Calculated properties

[HSE06 on r2SCAN geometries] amorphous In-Ga-Zn oxide (In:Ga:Zn = 3:1:1), In atom (bonded to 6 O; 3.26 Å from the defect) at interstitial H (charge -1; as H on metal; nearest metals Ga at 1.7 Å, In at 1.8 Å, Zn at 2.7 Å, In at 3.2 Å and In at 3.3 Å) (remark: such values missed their lab check, which had only other elements; a learned potential made the glass; usually not the lowest form at this charge): quadrupole coupling C_Q of ¹¹⁵In = 206 MHz
[HSE06 on r2SCAN geometries] glassy InGaZnO4, In atom (with a share of the trapped electrons; neighbours O at 2.10, 2.17, 2.31 and 2.33 Å; nearest metal Zn at 2.57 Å; 1.66 Å from the defect) at an O vacancy (charge 0; the missing O was bonded to 3 In and 1 Zn; nearest metals In at 1.7 Å, Zn at 1.7 Å, In at 2.3 Å, In at 2.6 Å and Ga at 3.6 Å) (remark: such values missed their lab check, which had only other elements; a learned potential made the glass): quadrupole coupling C_Q of ¹¹⁵In = -314 MHz, field-gradient asymmetry η = 0.53
[HSE06 on r2SCAN geometries] amorphous In-Ga-Zn oxide (In:Ga:Zn = 2:1:1), In atom (bonded to 5 O; to 6 O without the defect; 2.55 Å from the defect) at an O vacancy (charge 0; the missing O was bonded to 3 In and 1 Zn; nearest metals Zn at 1.7 Å, In at 2.1 Å, In at 2.1 Å, In at 2.6 Å and In at 3.5 Å) (remark: such values missed their lab check, which had only other elements; a learned potential made the glass): quadrupole coupling C_Q of ¹¹⁵In = 277 MHz
[r2SCAN meta-GGA] amorphous In-Ga-Zn oxide (In:Ga:Zn = 5:1:6), In atom (bonded to 4 O at 2.04 to 2.12 Å), defect-free, quenched sample 4 (remark: such values missed their lab check, which had only other elements; a learned potential made the glass; the sign means little, as η is near 1): quadrupole coupling C_Q of ¹¹⁵In = -233 MHz, field-gradient asymmetry η = 0.96
[LAK on r2SCAN geometries] amorphous In-Ga-Zn-O (In:Ga:Zn = 5:1:3), In atom (bonded to 5 O; 3.51 Å from the defect) at an O vacancy holding one H (charge +1; as H on metal; the missing O was bonded to 3 In and 1 Zn; nearest metals In at 1.9 Å, In at 2.5 Å, In at 2.5 Å, Zn at 2.6 Å and In at 3.3 Å) (remark: such values missed their lab check, which had only other elements; a learned potential made the glass; includes a lasting rearrangement of the glass): quadrupole coupling C_Q of ¹¹⁵In = -192 MHz
[HSE06 on r2SCAN geometries] amorphous In-Ga-Zn-O (In:Ga:Zn = 4:1:1), In atom (bonded to 6 O; 3.17 Å from the defect) at interstitial H (charge -1; as a hydroxyl; nearest metals Ga at 2.4 Å, In at 2.6 Å, In at 2.7 Å, In at 2.8 Å and In at 3.2 Å) (remark: such values missed their lab check, which had only other elements; a learned potential made the glass; metals trap two of the electrons, and in HSE06 such forms are almost never as stable as charge +1; includes a lasting rearrangement of the glass): quadrupole coupling C_Q of ¹¹⁵In = -297 MHz
[r2SCAN meta-GGA] amorphous In-Ga oxide (In:Ga = 3:1), In atom (bonded to 5 O; to 6 O without the defect; 2.04 Å from the defect) at an O vacancy (charge 0; the missing O was bonded to 1 In and 2 Ga; nearest metals Ga at 1.6 Å, Ga at 1.9 Å, In at 2.0 Å, Ga at 3.2 Å and In at 3.2 Å) (remark: such values missed their lab check, which had only other elements; a learned potential made the glass; the sign means little, as η is near 1): quadrupole coupling C_Q of ¹¹⁵In = 59 MHz, field-gradient asymmetry η = 0.91
[r2SCAN meta-GGA] amorphous In-Zn mixed oxide with a molar In-to-Zn ratio of 2:1, In atom (bonded to 6 O at 2.07 to 2.27 Å), quenched sample no. 2, free of defects (remark: such values missed their lab check, which had only other elements; a learned potential made the glass): quadrupole coupling C_Q of ¹¹⁵In = -171 MHz, field-gradient asymmetry η = 0.72
[r2SCAN with semicore states] glassy In2O3, In atom (bonded to 5 O at 2.06 to 2.33 Å), quenched sample no. 1, free of defects (remark: such values missed their lab check, which had only other elements; a learned potential made the glass): quadrupole coupling C_Q of ¹¹⁵In = 105 MHz
[r2SCAN meta-GGA] amorphous In-Ga-Zn-O (In:Ga:Zn = 1:1:4), In atom (bonded to 6 O; 3.44 Å from the defect) at interstitial H (charge +1; as a hydroxyl; nearest metals Zn at 2.4 Å, Zn at 2.4 Å, Zn at 2.5 Å, Zn at 2.7 Å and Zn at 2.8 Å) (remark: such values missed their lab check, which had only other elements; a learned potential made the glass): quadrupole coupling C_Q of ¹¹⁵In = 153 MHz, field-gradient asymmetry η = 0.33
[HSE06 on r2SCAN geometries] amorphous In-Zn oxide (In:Zn = 5:1), In atom (bonded to 6 O; 3.90 Å from the defect) at an O vacancy holding two H (charge +2; as one H on metal and a hydroxyl; the missing O was bonded to 4 In and 1 Zn; nearest metals Zn at 2.0 Å, In at 2.3 Å, In at 2.6 Å, In at 2.7 Å and In at 2.8 Å) (remark: such values missed their lab check, which had only other elements; a learned potential made the glass): quadrupole coupling C_Q of ¹¹⁵In = -172 MHz
[r2SCAN meta-GGA] amorphous In-Ga-Zn oxide (In:Ga:Zn = 2:1:3), In atom (bonded to 5 O; to 4 O without the defect; 2.72 Å from the defect) at interstitial H (charge -1; as a hydroxyl; nearest metals Zn at 2.4 Å, Zn at 2.6 Å, In at 2.7 Å, In at 2.7 Å and Zn at 2.8 Å) (remark: such values missed their lab check, which had only other elements; a learned potential made the glass; it may ionize in a larger cell; metals trap two of the electrons, and in HSE06 such forms are almost never as stable as charge +1; includes a lasting rearrangement of the glass): quadrupole coupling C_Q of ¹¹⁵In = -269 MHz, field-gradient asymmetry η = 0.88
[LAK on r2SCAN geometries] amorphous In-Ga-Zn-O (In:Ga:Zn = 10:1:1), In atom (bonded to 5 O; 2.85 Å from the defect) at an O vacancy holding two H (charge +2; as one H on metal and a hydroxyl; the missing O was bonded to 2 In, 1 Ga and 1 Zn; nearest metals In at 2.1 Å, Zn at 2.2 Å, In at 2.2 Å, Ga at 2.4 Å and Ga at 3.7 Å) (remark: such values missed their lab check, which had only other elements; a learned potential made the glass): quadrupole coupling C_Q of ¹¹⁵In = -214 MHz
[r2SCAN meta-GGA] amorphous In-Ga-Zn-O (In:Ga:Zn = 3:1:2), In atom (bonded to 5 O; 3.99 Å from the defect) at an O vacancy (charge +2; the missing O was bonded to 2 In and 2 Zn; nearest metals Zn at 1.9 Å, In at 2.2 Å, In at 2.3 Å, Zn at 2.5 Å and In at 3.6 Å) (remark: such values missed their lab check, which had only other elements; a learned potential made the glass): quadrupole coupling C_Q of ¹¹⁵In = -169 MHz, field-gradient asymmetry η = 0.62
[HSE06 on r2SCAN geometries] amorphous In-Ga mixed oxide with a molar In-to-Ga ratio of 1:1, In atom (bonded to 5 O at 2.10 to 2.24 Å), quenched sample no. 4, free of defects (remark: such values missed their lab check, which had only other elements; a learned potential made the glass): quadrupole coupling C_Q of ¹¹⁵In = 252 MHz